orthorhombic MnCr2TeO8 (space group Cmmm) by r2SCAN (remark: not the ground state) => lattice parameter along the a axis 6.299 Å, length of lattice vector b 6.452 Å, lattice parameter c 5.993 Å, calculated density 5.652 g/cm³, average nearest-neighbor distance 1.914 Å, closest atom–atom distance 1.890 Å
hexagonal Zr5Sn3Si (space group P63/mcm), point defect Ga_{Si}, 1/4 substitution by r2SCAN => lattice parameter along the a axis 8.677 Å, lattice parameter c 5.887 Å, avg. dopant–NN distance (8 neighbors) 2.773 Å, per-atom volume change ΔV/V0 0.203 %
PdPt3S4 (space group P42/m), I substituting for S, 1 in 16 by r2SCAN => lattice parameter along the a axis 6.507 Å, lattice parameter c 6.676 Å, avg. dopant–NN distance (4 neighbors) 2.555 Å, per-atom volume change ΔV/V0 2.942 %
Sc3RhNi2Sn3, film with its surfaces parallel to the (10-10) planes, ~13 Å thick, indexed on the ordered crystal's axes by PBEsol => lattice parameter along the a axis 3.487 Å, length of lattice vector b 7.254 Å, average nearest-neighbor distance 2.640 Å, thickness t measured between outermost atomic centres 10.87 Å
rhombohedral SrCaPtAl (space group R3m), point defect Au_{Pt}, 7.69% Au doping by r2SCAN => lattice parameter along the a axis 4.313 Å, lattice parameter c 23.70 Å, avg. dopant–NN distance (3 neighbors) 2.561 Å, per-atom volume change ΔV/V0 0.391 %
cubic ScPt7 (space group Fm-3m) by r2SCAN => lattice parameter along the a axis 7.922 Å
Pd9NiSn2 (space group P4/mmm), Al substituting for Sn, 1 in 4 by PBEsol (remark: doubtful) => lattice parameter along the a axis 3.928 Å, lattice parameter c 11.49 Å, avg. dopant–NN distance (12 neighbors) 2.749 Å, per-atom volume change ΔV/V0 -1.465 %
orthorhombic LaInZnTe3 (space group Cmcm), point defect Al_{Zn}, 1/6 substitution by r2SCAN => lattice parameter along the a axis 4.499 Å, length of lattice vector b 15.13 Å, lattice parameter c 12.15 Å, avg. dopant–NN distance (4 neighbors) 2.673 Å, per-atom volume change ΔV/V0 0.360 %
tetragonal SrCo2PAs (space group I4mm), point defect Rh_{Co}, 1/10 substitution by PBEsol => lattice parameter along the a axis 3.809 Å, lattice parameter c 11.61 Å, avg. dopant–NN distance (4 neighbors) 2.350 Å, per-atom volume change ΔV/V0 1.308 %
C15 NbCr2 (space group Fd-3m), Ni substituting for Nb, 1 in 8 by r2SCAN => lattice parameter along the a axis 6.865 Å, avg. dopant–NN distance (16 neighbors) 2.838 Å, per-atom volume change ΔV/V0 -2.088 %
orthorhombic magnesium selenide (MgSe) (space group Pmmn) by HSE06 => lattice parameter along the a axis 4.226 Å, length of lattice vector b 12.99 Å, lattice parameter c 6.211 Å
rhombohedral Pd3AgSe6 (space group R3) by r2SCAN => lattice parameter along the a axis 6.555 Å, lattice parameter c 16.94 Å
cubic V6RhGa (space group Pm-3) by r2SCAN => lattice parameter along the a axis 4.746 Å
In3Ga2PSb4 (space group R3m) by r2SCAN => lattice parameter along the a axis 4.432 Å, lattice parameter c 54.53 Å
triclinic ordered Cd0.2Hg0.4Zn0.4Te (space group P1), point defect Al_{Zn} (site 2 of 2), 1/6 substitution by r2SCAN (remark: doubtful: the k-mesh, or the interpolation on it, may be too coarse) => lattice parameter along the a axis 4.537 Å, length of lattice vector b 4.579 Å
rhombohedral ordered In0.75Al0.25P0.875Sb0.125 (space group R3m) by r2SCAN => lattice parameter along the a axis 4.148 Å, lattice parameter c 81.97 Å
Ti6FeIn2 (space group P-62m) by r2SCAN => lattice parameter along the a axis 7.634 Å, lattice parameter c 3.127 Å
hexagonal BeY3CrS7 (space group P63), point defect Br_{S} (site 2 of 3), 1/14 substitution by r2SCAN (remark: not the ground state) => lattice parameter along the a axis 9.651 Å, lattice parameter c 6.087 Å, avg. dopant–NN distance (2 neighbors) 2.783 Å, per-atom volume change ΔV/V0 2.180 %
rhombohedral Ga4NP3 (space group R3m), point defect Se_{P} (site 2 of 3), 1/12 substitution by r2SCAN => lattice parameter along the a axis 3.731 Å, lattice parameter c 36.49 Å, avg. dopant–NN distance (4 neighbors) 2.485 Å, per-atom volume change ΔV/V0 1.875 %
AlB2-type MnB2 (space group P6/mmm), As substituting for Mn, 1 in 8 by r2SCAN (remark: not the ground state) => lattice parameter along the a axis 3.007 Å, lattice parameter c 3.271 Å, avg. dopant–NN distance (12 neighbors) 2.449 Å, per-atom volume change ΔV/V0 7.701 %
monoclinic LaGaSe2 (space group Pm) by PBEsol => lattice parameter along the a axis 4.134 Å, length of lattice vector b 4.234 Å, lattice parameter c 5.809 Å
HgZn2S2Se (space group P3m1) by r2SCAN => lattice parameter along the a axis 3.972 Å, lattice parameter c 19.89 Å
triclinic Fe10O11 (space group P-1), point defect Co_{Fe} (site 3 of 5), 1/20 substitution by r2SCAN (remark: not the ground state) => lattice parameter along the a axis 5.146 Å, length of lattice vector b 6.657 Å, lattice parameter c 6.724 Å, avg. dopant–NN distance (6 neighbors) 2.147 Å, per-atom volume change ΔV/V0 -0.205 %
monoclinic ordered CdSe0.2Te0.8 (space group Cm), point defect I_{Te} (site 2 of 2), 1/12 substitution by r2SCAN => lattice parameter along the a axis 7.982 Å, length of lattice vector b 23.09 Å, lattice parameter c 4.608 Å, avg. dopant–NN distance (4 neighbors) 3.095 Å, per-atom volume change ΔV/V0 2.199 %
orthorhombic ordered Sc0.625Al0.375N (space group Pmmm), point defect C_{N} (site 5 of 5), 6.25% C doping by r2SCAN => lattice parameter along the a axis 3.038 Å, length of lattice vector b 4.424 Å, lattice parameter c 12.30 Å, avg. dopant–NN distance (6 neighbors) 2.246 Å, per-atom volume change ΔV/V0 0.812 %
rock-salt indium(III) nitride (space group Fm-3m), point defect Pd_{In}, 12.5% Pd doping by r2SCAN => lattice parameter along the a axis 4.628 Å, avg. dopant–NN distance (6 neighbors) 2.278 Å, per-atom volume change ΔV/V0 -1.731 %
rhombohedral Sr3Bi2Se6 (space group R-3m) by r²SCAN+D3(BJ) => lattice parameter along the a axis 4.294 Å, lattice parameter c 61.45 Å
tetragonal MgV2O4 (space group I41/amd), point defect Cu_{V}, 1/8 substitution by r2SCAN => lattice parameter along the a axis 5.861 Å, lattice parameter c 8.602 Å, avg. dopant–NN distance (6 neighbors) 2.137 Å, per-atom volume change ΔV/V0 0.386 %
orthorhombic TaPd2 (space group Immm), point defect Al_{Pd}, 1/18 substitution by r2SCAN => lattice parameter along the a axis 2.840 Å, length of lattice vector b 3.897 Å, lattice parameter c 8.426 Å, avg. dopant–NN distance (12 neighbors) 2.801 Å, per-atom volume change ΔV/V0 0.049 %
monoclinic Pb8Cd4Sn4AsTe15 (space group Cm) by PBEsol => lattice parameter along the a axis 17.63 Å, length of lattice vector b 8.819 Å, lattice parameter c 12.61 Å
pyrite-type palladium pernitride, point defect Cr_{Pd}, 1/16 substitution by r2SCAN => lattice parameter along the a axis 4.975 Å, avg. dopant–NN distance (6 neighbors) 2.135 Å, per-atom volume change ΔV/V0 -2.402 %
ScNi2Ag (space group P4/mmm), Lu substituting for Sc, 25% Lu by r2SCAN => lattice parameter along the a axis 3.999 Å, lattice parameter c 3.591 Å, avg. dopant–NN distance (12 neighbors) 2.766 Å, per-atom volume change ΔV/V0 1.752 %